Simulation summary

r2SCAN meta-GGA predicts that substitutional Li on the Hf site in monoclinic hafnium(IV) oxide (P2_1/c, monoclinic) (overall spin moment 1 μB when the defect charge is -2, 0 μB when it is -3) (remark: one charge is never the lowest (negative U); such barriers missed their lab check, and real ones can be far lower) has a classical electron capture barrier at charge -2 from the configuration coordinate diagram of 1.39 eV.